Calculated properties

amorphous In2O3, O atom (bonded to 4 In at 2.12 to 2.40 Å), defect-free, quenched sample 3; r²SCAN (remark: such values missed their lab check; a learned potential made the glass); ¹⁷O NMR quadrupolar coupling parameter C_Q -2.52 MHz; asymmetry parameter of the nuclear quadrupole interaction 0.55
elementary step CH₂C(O)CHCO* + * → CHC(O)CHCO* + H* on Co(0001); harmonic transition-state theory on RPBE//rev-vdW-DF2; log₁₀ of the forward rate constant kf (s⁻¹) at 200 °C 4.6; log₁₀ of the forward rate constant kf (s⁻¹) at 300 °C 6.1; log₁₀ of the forward rate constant kf (s⁻¹) at 400 °C 7.2; log10(k_rev/s⁻¹) at 300 °C, per site at unit coverages 8.9
OH- and H-passivated Si(100)-2×1 (one of each per dimer, OH lining one side of the row and H the other), F atom (bonded to 2 Si of the surface) of reacted NF3 (split into N (on Si) and 3 × F (on Si)), surface coverage 0.85 nm⁻²; PBEsol ΔSCF on r2SCAN+rVV10 geometries (remark: other products may be lower); F 1s core-electron binding energy (CEBE) from the adsorbate-free substrate's vacuum level on a scale anchored to one measured line 691.65 eV
bare (111) face of platinum, reaction RuO4 → RuO3* + O*, cell footprint 1.07 nm²; r2SCAN+rVV10 (remark: a structure isn't fully relaxed); dTS(Ru–O) of the bond cleaved in the reaction 2.07 Å; lower bound on the imaginary frequency along the reaction coordinate at the transition state 118 1/cm; zero-point energy of the transition state less that of the separated reactants -0.03 eV
amorphous SiO₂ with a surface OH density of 4.1 nm⁻², C atom (in C6H6N; bonded to 2 C and N) of the adsorbed product of the step OH* + aniline → NHPh* + H2O, surface coverage 0.69 nm⁻²; r2SCAN ΔSCF on r2SCAN+rVV10 geometries (remark: its lab check passed, but had no case like this; one small patch, and a learned potential made the glass; the surface is metastable, as it has a lower form; the product may have lower forms); C 1s core-electron binding energy (CEBE) from the adsorbate-free substrate's vacuum level on a scale anchored to one measured line 291.34 eV
InGaZnO4 [P2/m], Al on Zn's site next to interstitial O, Ga and Zn ordered in rows, charge -1, C1 symmetry, atom: the defect's Al, with 5 O as neighbours; r²SCAN (remark: further local modes may be missing); largest principal self-force constant with all other atoms frozen 28.2 eV/Å²; on-site force constant along the intermediate principal axis (all other atoms fixed) 25.7 eV/Å²; smallest eigenvalue of the on-site force-constant matrix with all other atoms held fixed 12.6 eV/Å²
otherwise clean silicon (001)-(2×1) surface whose top atomic layer is germanium, reaction PHC(CH3)3* → PC(CH3)3* + H* (decomposition of an adsorbed fragment; the group's H moves to a surface Ge atom that is three or more bonds from its site, and its P atom bonds to a surface Ge atom that is two bonds from its site) at the two atoms of one dimer (Ge-PHC(CH3)3 and Ge-H), cell cross-section 2.36 nm² parallel to the surface; r2SCAN+rVV10 (remark: this method missed its lab check on barriers); activation energy barrier (Ea) 1.31 eV; Ea,rev 1.13 eV
bare (111) face of copper, reaction HfCp(NMe2)3 → C11H22HfN3* + H* (by C-H scission; HfCp(NMe2)3 = (cyclopentadienyl)tris(dimethylamido)hafnium) at a full inhibitor layer of butyl(dimethylamino)dimethylsilane (bound by SiMe2(nBu)(NMe2) → SiC8H20N* + ½ H2; 1.3 per nm²), cell footprint 1.48 nm²; rev-vdW-DF2//r2SCAN+rVV10 (remark: not checked against measurements); transition-state energy relative to the separated reactants 0.52 eV; activation barrier from the adsorbed state 1.31 eV; ΔETS, inhibited minus uninhibited surface, each at its best site 0.86 eV
an O vacancy with 2 Al in place of 2 Hf beside it near the interface of amorphous HfO2 on amorphous In2O3, 1.0 Å into the amorphous HfO2 from interface 1; TASK (remark: one site in one model; shallow levels aren't counted); stable charge state at the VBM of amorphous In₂O₃ 2 e; stable charge state with the Fermi level at the conduction band minimum of a-In₂O₃ 0.00 e
an interstitial H2 molecule in amorphous In-Ga-Zn oxide (In:Ga:Zn = 4:2:3), mean over sites beside voids; r²SCAN (remark: a learned potential made the glass; not checked against measurements); minimum activation energy for one-step splitting of H₂ into one metal-bonded H and one OH group at charge 0 0.46 eV; lowest barrier for an elementary H₂ migration step at charge 0 1.48 eV
TaN(100) (cubic, clean, distorted), surface Ta atom (bonded to 5 N, and to Cl of the adsorbate; 0.5 Å below the adsorbate-free surface's top heavy atom) beside reacted HCl (split into Cl (on Ta) and H (on Ta)), surface coverage 0.65 nm⁻²; r2SCAN ΔSCF on r2SCAN+rVV10 geometries (remark: its lab check passed, but had no case like this; the thin slab distorts; the surface is metastable, as it has a lower form; the slab is probably too thin, so it may be 0.4 eV off; its calibration, in a metal, may not carry over; other products may be lower); BE(Ta 4f7/2) relative to the Fermi edge with single-line experimental calibration 24.13 eV
gas-phase reaction WCl5(OSiMe3) → WCl5 + OSiMe3; r2SCAN-D4//PBE0-D3(BJ) (remark: not checked against measurements; spin-orbit coupling is treated only roughly); bond-breaking enthalpy at 298 K 346.7 kJ/mol